DFT results

Within PBE, Ga2AlP2Sb in P3m1, trigonal is found to have a G_Hill of 39.09 GPa, an E_VRH of 97.47 GPa, a stiffness matrix element C11 of 121.3 GPa, a stiffness matrix element C12 of 38.67 GPa, a stiffness matrix element C13 of 30.41 GPa and a stiffness matrix element C33 of 135.8 GPa.
Within PBE, cubic LaAlO3 (uniaxial strain ε = -0.8% along [111]) is found to have a strain energy per atom of 0.833 meV/atom and a σ_uniaxial (tensile > 0) of -2.904 GPa.